DFT results

## Mn2SeTe in P-6m2, hexagonal
AM05 results
net magnetization: 0.00 μB per atom